Computed values

Ti2Au (space group I4/mcm) was studied in PET-OMat-S (machine-learned potential) (remark: without LO-TO splitting), where its highest Γ-point phonon frequency equals 253 cm^-1.

KTl2NbSe4 (space group I-42m) was studied in r2SCAN meta-GGA (remark: without LO-TO splitting), where its highest Γ-point phonon frequency equals 312 cm^-1.

MgZn2Te3 (space group Pmn21) was studied in GGA-PBEsol (remark: without LO-TO splitting), where its highest Γ-point phonon frequency equals 271 cm^-1.

Within r2SCAN meta-GGA, Ti2NiAu (space group P4mm) ((100) biaxial strain, ε = -2.4%) (remark: without LO-TO splitting) is found to have a highest Γ-point phonon frequency of 308 cm^-1.

Ba4BiTe2Br (space group I4/mmm) (fixed Sr4BiTe2Br cell) was studied in HSE06 hybrid DFT (remark: without LO-TO splitting), where its highest Γ-point phonon frequency equals 141 cm^-1.

TiIrRhPt (space group Pmmm) was studied in GGA-PBEsol (remark: without LO-TO splitting), where its highest Γ-point phonon frequency equals 225 cm^-1.

C (space group Fd-3m) (uniaxial strain ε = +2.4% along [111]) was studied in r2SCAN meta-GGA (remark: without LO-TO splitting), where its highest Γ-point phonon frequency equals 1318 cm^-1. In the lab, unstrained C (diamond, Fd-3m) shows a highest zone-centre phonon of 1332 cm⁻¹ (single crystal, T2g, Raman).

Within vdW-DF3-opt1, YFCl2 (space group P63/mmc) (on the lattice of YFBr2) (remark: without LO-TO splitting) is found to have a highest Γ-point phonon frequency of 370 cm^-1.

Within GGA-PBEsol, Ti2NbIn (space group Fm-3m) (remark: without LO-TO splitting) is found to have a highest Γ-point phonon frequency of 245 cm^-1.

Within PET-OMAD-S (machine-learned potential), KAu (space group Fm-3m) (remark: without LO-TO splitting) is found to have a highest Γ-point phonon frequency of 98 cm^-1.

Cu2CdPbS2Se2 (space group C2) (strained +1.2% in shear between [010] and [100]) was studied in GGA-PBEsol (remark: without LO-TO splitting), where its highest Γ-point phonon frequency equals 287 cm^-1.

Sr2CaSnTe2Se2 (space group P2/m) (strained +1.2% in shear between [001] and [010]) was studied in r2SCAN meta-GGA (remark: without LO-TO splitting), where its highest Γ-point phonon frequency equals 211 cm^-1.

Within r2SCAN meta-GGA, InGa2AlAs4 (space group Amm2) (remark: without LO-TO splitting) is found to have a highest Γ-point phonon frequency of 353 cm^-1.

Within GGA-PBEsol, CaLaAgSe3 (space group P21/m) (remark: without LO-TO splitting) is found to have a highest Γ-point phonon frequency of 215 cm^-1.

InGa2AlSb4 (space group P-42m) was studied in r2SCAN meta-GGA (remark: without LO-TO splitting), where its highest Γ-point phonon frequency equals 310 cm^-1.

Within GGA-PBEsol, MgTa3C (space group Pm-3m) (remark: without LO-TO splitting) is found to have a highest Γ-point phonon frequency of 679 cm^-1.

N2S3O (space group Cc) (at 4 GPa) was studied in r2SCAN+D3(BJ) (remark: without LO-TO splitting), where its highest Γ-point phonon frequency equals 1086 cm^-1.

Within PET-OMAD-S (machine-learned potential), BaCa4Cd (space group P4/mmm) (-3% biaxial strain in the (001) plane) (remark: without LO-TO splitting) is found to have a highest Γ-point phonon frequency of 156 cm^-1.

BeGaAlTe4 (space group I-4) ((001) biaxial strain, ε = +0.8%) was studied in HISS+SOC (remark: without LO-TO splitting), where its highest Γ-point phonon frequency equals 456 cm^-1.

Within GGA-PBEsol, ordered Sn0.25Si0.75 (space group P-3m1) (at 3 GPa) (remark: without LO-TO splitting) is found to have a highest Γ-point phonon frequency of 483 cm^-1.

Within MACE-MPA-0 (machine-learned potential), ordered ScSi1.5Ge0.5 (space group R-3m) (remark: without LO-TO splitting) is found to have a highest Γ-point phonon frequency of 263 cm^-1.

Within HSE06 hybrid DFT, Mg2CoSn (space group P63/mmc) (uniaxial strain ε = -2% along [11-20]) (remark: without LO-TO splitting) is found to have a highest Γ-point phonon frequency of 298 cm^-1.

Within GGA-PBEsol, H4FeO2Br2 (space group C2/m) (remark: without LO-TO splitting) is found to have a highest Γ-point phonon frequency of 3355 cm^-1.

AgIn2 (space group Fm-3m) was studied in DFT-LDA (remark: without LO-TO splitting), where its highest Γ-point phonon frequency equals 140 cm^-1.

Hg2ZnSSe2 (space group P3m1) was studied in GGA-PBEsol (remark: without LO-TO splitting), where its highest Γ-point phonon frequency equals 312 cm^-1.

LaNiPdAs2 (space group I-4m2) (+1.5% biaxial strain in the (110) plane) was studied in HISS (remark: without LO-TO splitting), where its highest Γ-point phonon frequency equals 227 cm^-1.

Within GGA-PBEsol, ordered Ga0.75Al0.25Sb (space group P-43m) (remark: without LO-TO splitting) is found to have a highest Γ-point phonon frequency of 313 cm^-1.

Within GGA-PBEsol, RhIn2 (space group I4/mcm) (remark: without LO-TO splitting) is found to have a highest Γ-point phonon frequency of 230 cm^-1.

Within vdW-DF2, Sr2HgI4 (space group R-3m) (remark: without LO-TO splitting) is found to have a highest Γ-point phonon frequency of 145 cm^-1.

RaPbSe2 (space group R-3m) was studied in r2SCAN meta-GGA (remark: without LO-TO splitting), where its highest Γ-point phonon frequency equals 140 cm^-1.

CaSnSb2O8 (space group Cmmm) was studied in MACE-MPA-0 (machine-learned potential) (remark: without LO-TO splitting), where its highest Γ-point phonon frequency equals 728 cm^-1.

Within HISS, BeZn2Te3 (space group P3m1) (at 1 GPa) (remark: without LO-TO splitting) is found to have a highest Γ-point phonon frequency of 489 cm^-1.